Formula, System, Theory, Remark, Defect effective U parameter centered on charge state 0 [eV], Defect effective U parameter centered on charge state -1 [eV]
carbon vacancy near the interface of SiO2 with the two polar faces of 4H-SiC in model 3, "in 4H-SiC, 0.7 Å from interface 2 on the C face (000-1) facing SiO2, bonded to 4 Si", TASK, one site in one model; the defect moves or rebonds away from this site; includes a wider rearrangement of the stack; the same calculation in HSE06 missed its lab check, 6.24, -2.49